antipolar orthorhombic (Pbca) ZrO2 with Sc on 6.25% of the cation sites and compensating vacancies on 1.56% of the O sites, clamped to the polar phase's (001) plane at +3% biaxial strain, in its own lowest orientation, one quasi-random Zr30Sc2O63 cell; HSE06 on r2SCAN+rVV10 geometries (remark: not checked against measurements); highest filled level relative to the polar Pca21 film's (aligned at the anions): -0.04 eV; lowest empty level relative to the polar Pca21 film's (aligned at the anions): 0.01 eV
polar o-ZrO2 with 3.12% of the cations replaced by Mg and 1.56% of the O sites left vacant as compensation, epitaxial constraint: polar phase (111), biaxial strain 0%, orientation of lowest energy for this phase, 1 SQS, Zr31MgO63; HSE06 on r2SCAN+rVV10 geometries (remark: not checked against measurements); highest filled level relative to the polar Pca21 film's (aligned at the anions): 0.00 eV; lowest empty level relative to the polar Pca21 film's (aligned at the anions): 0.00 eV
tetragonal (P42/nmc) ZrO2 with Ba on 3.12% of the cation sites and compensating vacancies on 1.56% of the O sites, clamped to the polar phase's (111) plane at 0% biaxial strain, in its own lowest orientation, one quasi-random Zr31BaO63 cell; HSE06 on r2SCAN+rVV10 geometries (remark: not checked against measurements); highest filled level relative to the polar Pca21 film's (aligned at the anions): -0.03 eV; lowest empty level relative to the polar Pca21 film's (aligned at the anions): 0.20 eV
Hf0.5Zr0.5O2 with the monoclinic P21/c structure, La acceptors on 6.25% of the cation sublattice, O-site vacancies (1.56%) providing charge compensation, epitaxial constraint: polar phase (001), biaxial strain -2%, orientation of lowest energy for this phase, 1 SQS, Hf15Zr15La2O63; HSE06 on r2SCAN+rVV10 geometries (remark: not checked against measurements); highest filled level relative to the polar Pca21 film's (aligned at the anions): -0.02 eV; lowest empty level relative to the polar Pca21 film's (aligned at the anions): -0.07 eV
Hf0.5Zr0.5O2 with the monoclinic P21/c structure, Ca acceptors on 3.12% of the cation sublattice, O-site vacancies (1.56%) providing charge compensation, epitaxial constraint: polar phase (111), biaxial strain +2%, orientation of lowest energy for this phase, 1 SQS, Zr16Hf15CaO63; HSE06 on r2SCAN+rVV10 geometries (remark: not checked against measurements); highest filled level relative to the polar Pca21 film's (aligned at the anions): -0.14 eV; lowest empty level relative to the polar Pca21 film's (aligned at the anions): -0.09 eV
antipolar orthorhombic (Pbca) HfO2 doped with 6.25 cat.% Ce, epitaxial constraint: polar phase (111), biaxial strain -3%, orientation of lowest energy for this phase, 1 SQS, Hf30Ce2O64; HSE06 on r2SCAN+rVV10 geometries (remark: not checked against measurements); highest filled level relative to the polar Pca21 film's (aligned at the anions): -0.11 eV; lowest empty level relative to the polar Pca21 film's (aligned at the anions): 0.07 eV
polar orthorhombic (Pca21) HfO2 with Ca on 3.12% of the cation sites and compensating vacancies on 1.56% of the O sites, clamped to the polar phase's (111) plane at -1% biaxial strain, in its own lowest orientation, one quasi-random Hf31CaO63 cell; HSE06 on r2SCAN+rVV10 geometries (remark: not checked against measurements); highest filled level relative to the polar Pca21 film's (aligned at the anions): 0.00 eV; lowest empty level relative to the polar Pca21 film's (aligned at the anions): 0.00 eV
t-ZrO2:Gd (P42/nmc) with 6.25% Gd on the cation sublattice and 1.56% charge-compensating V_O on the O sublattice, epitaxial constraint: polar phase (111), biaxial strain -2%, orientation of lowest energy for this phase, 1 SQS, Zr30Gd2O63; HSE06 on r2SCAN+rVV10 geometries (remark: not checked against measurements; the polar phase is strongly distorted; 4f levels left out); highest filled level relative to the polar Pca21 film's (aligned at the anions): -0.16 eV; lowest empty level relative to the polar Pca21 film's (aligned at the anions): 0.17 eV